Simulation summary

Within HSE06, the Li_Al–Si_Al complex in AlN (aluminum nitride) (charge 0, spin 1/2, about C1 symmetry, nucleus: Al with 4 N at 1.86 to 1.92 Å, 1.88 Å from the atom with the most spin) (remark: the isotropic part lacks core polarization) is found to have an isotropic hyperfine parameter a for ²⁷Al of -28.6 MHz and an axial part b of the aluminum-27 hyperfine interaction (A∥ = A_iso + 2b) of 1.20 MHz.
Within r²SCAN on HSE06 geometries, Cr_Al in α-alumina (R-3c, rhombohedral) (charge +1, spin 1, about C1 symmetry, nucleus: Al with 6 O at 1.83 to 2.01 Å, 2.83 Å from the atom with the most spin, mean of 2 alike) (remark: the isotropic part lacks core polarization) is found to have an isotropic hyperfine parameter a for ²⁷Al of 5.08 MHz and an axial part b of the aluminum-27 hyperfine interaction (A∥ = A_iso + 2b) of 0.98 MHz.
Al on Ti's site next to Ga on Ti's site in rutile TiO2 (P42/mnm) (charge -1, spin 1/2, about C1 symmetry, nucleus: Al with 6 O at 1.86 to 1.96 Å, part of the defect, 1.96 Å from the atom with the most spin) was studied in DD-PBE0 on HSE06 geometries (remark: this charge is never the stable one; the isotropic part lacks core polarization), where its isotropic hyperfine parameter a for ²⁷Al equals -17.9 MHz and its axial part b of the aluminum-27 hyperfine interaction (A∥ = A_iso + 2b) equals 0.99 MHz.
Within PBEsol on HSE06 geometries, the Al_Hf–H_i complex in polar orthorhombic hafnium oxide (Pca2_1, orthorhombic) (charge +1, spin 1/2, about C1 symmetry, nucleus: Al with 5 O at 1.85 to 1.97 Å and 1 H at 2.12 Å, part of the defect, 2.47 Å from the atom with the most spin) (remark: a lower, rearranged state exists; the electron may be partly the host's own; the isotropic part lacks core polarization) is found to have an isotropic hyperfine parameter a for ²⁷Al of -5.67 MHz and an axial part b of the aluminum-27 hyperfine interaction (A∥ = A_iso + 2b) of 0.65 MHz.
The Al_Ga–Be_Ga complex in GaN (gallium nitride) (charge 0, spin 1/2, about Cs symmetry, nucleus: Al with 4 N at 1.88 to 1.90 Å, part of the defect, 1.89 Å from the atom with the most spin) was studied in r²SCAN on HSE06 geometries (remark: the isotropic part lacks core polarization), where its isotropic hyperfine parameter a for ²⁷Al equals -27.7 MHz and its axial part b of the aluminum-27 hyperfine interaction (A∥ = A_iso + 2b) equals 0.81 MHz.
Within r²SCAN on HSE06 geometries, the Al_Si–Al_Si complex in 4H-silicon carbide (4H polytype, charge 0, spin 1, on the quasi-cubic site of Si and the quasi-cubic site of Si, about Cs symmetry, nucleus: Al with 4 C at 1.96 to 2.00 Å, part of the defect, 1.99 Å from the atom with the most spin, mean of 2 alike) (remark: the ground state is unsure; probably depends on the cell's size; the isotropic part lacks core polarization) is found to have an isotropic hyperfine parameter a for ²⁷Al of -12.8 MHz and an axial part b of the aluminum-27 hyperfine interaction (A∥ = A_iso + 2b) of 2.39 MHz.
Al on Zr's site next to W on Hf's site in HfZrO4 (Pc) (polar orthorhombic phase, Hf and Zr in alternate (001) planes, charge -2, spin 3/2, about C1 symmetry, nucleus: Al with 6 O at 1.87 to 2.08 Å, part of the defect, 3.62 Å from the atom with the most spin) was studied in PBEsol on HSE06 geometries (remark: the isotropic part lacks core polarization), where its isotropic hyperfine parameter a for ²⁷Al equals 15.2 MHz and its axial part b of the aluminum-27 hyperfine interaction (A∥ = A_iso + 2b) equals 0.83 MHz.
Within PBEsol on HSE06 geometries, Al on Si's site next to Al on Si's site in Si2N2O (Cmc21) (charge 0, spin 1, about C1 symmetry, nucleus: Al with 1 O at 1.70 Å and 3 N at 1.81 to 1.87 Å, part of the defect, 1.87 Å from the atom with the most spin) (remark: the isotropic part lacks core polarization) is found to have an isotropic hyperfine parameter a for ²⁷Al of -9.34 MHz and an axial part b of the aluminum-27 hyperfine interaction (A∥ = A_iso + 2b) of -0.20 MHz.